Simulation summary

Calculations on Li3SrMnN3 (space group R-3) (at 600 K) with r2SCAN yield a lattice thermal conductivity (a) of 2.5 W/(m K), a lattice thermal conductivity (b) of 2.5 W/(m K) and a lattice thermal conductivity (c) of 1.9 W/(m K). Calculations on AgAsO6Se (space group P312) (at T = 300 K) with r2SCAN yield a lattice thermal conductivity of 5.9 W/(m K), an isotopically pure lattice thermal conductivity of 6.0 W/(m K), a lattice thermal conductivity in 100 nm grains of 5.1 W/(m K), a lattice thermal diffusivity of 2.4 mm²/s, an isochoric heat capacity of 2.46 MJ/(m³ K) and a heat capacity weighted anharmonic linewidth percent of frequency of 1.5. With r2SCAN+rVV10, we obtain for In2AsP (space group I-42d) (at 600 K) a lattice thermal conductivity (a) of 13 W/(m K), a lattice thermal conductivity (b) of 13 W/(m K) and a lattice thermal conductivity (c) of 12 W/(m K). Calculations on calcium pyroborate (space group P21/c) (at T = 600 K) with r2SCAN yield a lattice thermal conductivity (a) of 2.4 W/(m K), a lattice thermal conductivity (b) of 1.9 W/(m K) and a lattice thermal conductivity (c) of 2.0 W/(m K).